DFT results

PET-MAD-S 1.6 (machine-learned potential) gives HfTiO4 [I-4m2] ((001)-plane biaxial strain: -1.2%) a total energy per atom referenced to zero strain of 3.177 meV atom⁻¹ and an average in-plane normal stress (+ tensile, − compressive) of -3.319 GPa.
MACE-MPA-0 (machine-learned potential) predicts that MnCd3 [P4/mmm] (shear strain of +1.5% between the [100] and [001] directions) (remark: doubtful: it relaxed to a cell whose proportions differ from the given one's by over 8%) has a total energy per atom referenced to zero strain of 0.387 meV atom⁻¹ and a tangential stress of 0.415 GPa.
SevenNet-l3i5 (machine-learned potential) predicts that MgPt [P213] ((001)-plane biaxial strain: -1%) has a total energy per atom referenced to zero strain of 0.909 meV atom⁻¹ and an average in-plane normal stress (+ tensile, − compressive) of -0.857 GPa.
PET-OMAD-S (machine-learned potential) gives Ge3Sn [P21/m] ((001)-plane biaxial strain: +0.8%) a total energy per atom referenced to zero strain of 1.017 meV atom⁻¹ and an average in-plane normal stress (+ tensile, − compressive) of 0.787 GPa.
PET-OMAD-S+D3(BJ) (machine-learned potential) predicts that In2O3 [C2/m] (+2% biaxial strain parallel to (100), zero out-of-plane strain) has a total energy per atom referenced to zero strain of 10.41 meV atom⁻¹ and an average in-plane normal stress (+ tensile, − compressive) of 6.107 GPa.
PET-OMAD-S+D3(BJ) (machine-learned potential) gives In3GaTe2Se2 [P3m1] ((0001)-plane biaxial strain: +3%) a total energy per atom referenced to zero strain of 11.63 meV atom⁻¹ and an average in-plane normal stress (+ tensile, − compressive) of 2.038 GPa.
r2SCAN meta-GGA gives Al3GaO6 [Cm] (+3% biaxial strain in the (010) plane) a total energy per atom referenced to zero strain of 22.89 meV atom⁻¹ and an average in-plane normal stress (+ tensile, − compressive) of 12.12 GPa.
DFT-LDA predicts that TiSiO4 [P-6m2] (uniaxial strain ∥ [1-100]: +3%) has a total energy per atom referenced to zero strain of 4.489 meV atom⁻¹ and a tension-positive uniaxial stress of 2.454 GPa.
SevenNet-0 (machine-learned potential) gives LiSbS2 [C2/c] (uniaxial strain ∥ [010]: +1.6%) a total energy per atom referenced to zero strain of 0.763 meV atom⁻¹ and a tension-positive uniaxial stress of 0.453 GPa.
DFT (PBE) gives Ti2N2O [Cmc21] (uniaxial strain ∥ [001]: -1%) a total energy per atom referenced to zero strain of 0.508 meV atom⁻¹ and a tension-positive uniaxial stress of -0.923 GPa.
MACE-MPA-0 (machine-learned potential) predicts that NaLiTa2O6 [R3] (uniaxial strain ∥ [0001]: -0.75%) has a total energy per atom referenced to zero strain of 0.364 meV atom⁻¹ and a tension-positive uniaxial stress of -1.327 GPa.
DFT-LDA predicts that Hf3ZrO8 [Pmm2] (uniaxial strain ∥ [001]: +0.5%) has a total energy per atom referenced to zero strain of 0.280 meV atom⁻¹ and a tension-positive uniaxial stress of 1.779 GPa.
PET-OMat-S (machine-learned potential) gives Au4In3Sn [Pmm2] ((010)-plane biaxial strain: +3%) a total energy per atom referenced to zero strain of 4.158 meV atom⁻¹ and an average in-plane normal stress (+ tensile, − compressive) of 0.906 GPa.
DFT (PBEsol) gives Ge2Sb2SeTe4 [Cm] (-3% biaxial strain in the (010) plane) (remark: doubtful) a total energy per atom referenced to zero strain of 16.86 meV atom⁻¹.
DFT-LDA gives Ni2Al5 [I4/mmm] (+2.4% uniaxial strain along [110], other dimensions held) (remark: doubtful) a total energy per atom referenced to zero strain of 4.272 meV atom⁻¹.
MEAM (force field) gives MnFeNi2 [Pmm2] (under uniaxial strain of -3.6% in the [100] direction, other dimensions fixed) a total energy per atom referenced to zero strain of 14.99 meV atom⁻¹ and a tension-positive uniaxial stress of -12.28 GPa.
DFT (PBE) predicts that Ba2Sr2MoRuO8 [Amm2] ((001)-plane biaxial strain: -1%) has a total energy per atom referenced to zero strain of 2.770 meV atom⁻¹ and an average in-plane normal stress (+ tensile, − compressive) of -3.064 GPa.
PET-OMAD-S (machine-learned potential) gives TiSiC2 [R3m] (under uniaxial strain of +3.6% in the [0001] direction, other dimensions fixed) a total energy per atom referenced to zero strain of 16.11 meV atom⁻¹ and a tension-positive uniaxial stress of 11.92 GPa.
PET-OMAD-S (machine-learned potential) predicts that LuCuSn [P63mc] ((10-10)-plane biaxial strain: -1.6%) has a total energy per atom referenced to zero strain of 4.777 meV atom⁻¹ and an average in-plane normal stress (+ tensile, − compressive) of -2.384 GPa.
DFT (PBEsol) predicts that LiHS [Pmc21] (uniaxial strain ∥ [010]: -2%) has a total energy per atom referenced to zero strain of 1.001 meV atom⁻¹ and a tension-positive uniaxial stress of -0.924 GPa.
CHGNet 0.3.0 (machine-learned potential) predicts that KO3Br [R3m] (-2% biaxial strain in the (0001) plane) has a total energy per atom referenced to zero strain of 1.360 meV atom⁻¹ and an average in-plane normal stress (+ tensile, − compressive) of -0.643 GPa.
DFT (PBEsol) predicts that Mg3CdO4 [Pm-3m] ((001)-plane biaxial strain: +2%) has a total energy per atom referenced to zero strain of 6.514 meV atom⁻¹ and an average in-plane normal stress (+ tensile, − compressive) of 4.897 GPa.
Vashishta (force field) gives SiO2 [Pccn] (+3% biaxial strain in the (100) plane, other dimensions held) a total energy per atom referenced to zero strain of 6.751 meV atom⁻¹ and an average in-plane normal stress (+ tensile, − compressive) of 2.494 GPa.
MACE-MPA-0 (machine-learned potential) gives HfNiSi2 [Pmn21] (uniaxial strain ∥ [100]: -1.5%) a total energy per atom referenced to zero strain of 1.666 meV atom⁻¹ and a tension-positive uniaxial stress of -2.611 GPa.
MACE-MPA-0 (machine-learned potential) gives Cu2ScAlO4 [P-6m2] (+3% biaxial strain in the (11-20) plane, other dimensions held) a total energy per atom referenced to zero strain of 22.77 meV atom⁻¹ and an average in-plane normal stress (+ tensile, − compressive) of 9.652 GPa.
DFT (PBEsol) predicts that Co3NiSi4 [R3] (-3% biaxial strain in the (0001) plane, other dimensions held) (remark: doubtful) has a total energy per atom referenced to zero strain of 36.46 meV atom⁻¹.
SevenNet-l3i5 (machine-learned potential) gives MnNiP [P-62m] (+3% biaxial strain parallel to (0001), zero out-of-plane strain) a total energy per atom referenced to zero strain of 25.58 meV atom⁻¹ and an average in-plane normal stress (+ tensile, − compressive) of 10.58 GPa.
SevenNet-0 (machine-learned potential) gives CdZnTe2 [P-4m2] (-3% biaxial strain parallel to (001), zero out-of-plane strain) a total energy per atom referenced to zero strain of 15.52 meV atom⁻¹ and an average in-plane normal stress (+ tensile, − compressive) of -2.759 GPa.
MACE-MPA-0 (machine-learned potential) predicts that GaSe [I4/mcm] (under uniaxial strain of +2.4% in the [110] direction, other dimensions fixed) has a total energy per atom referenced to zero strain of 2.240 meV atom⁻¹ and a tension-positive uniaxial stress of 1.207 GPa.
DFT-LDA predicts that Ge3Si5 [Cm] (uniaxial strain ∥ [100]: +2%) has a total energy per atom referenced to zero strain of 4.231 meV atom⁻¹ and a tension-positive uniaxial stress of 3.269 GPa.
PET-OMAD-S (machine-learned potential) predicts that Mg4ZnO5 [I4/m] (+2% biaxial strain parallel to (001), zero out-of-plane strain) has a total energy per atom referenced to zero strain of 8.385 meV atom⁻¹ and an average in-plane normal stress (+ tensile, − compressive) of 6.611 GPa.
SevenNet-0 (machine-learned potential) gives TiIr3O8 [Cmmm] (-2% uniaxial strain along [001]) a total energy per atom referenced to zero strain of 2.469 meV atom⁻¹ and a tension-positive uniaxial stress of -3.474 GPa.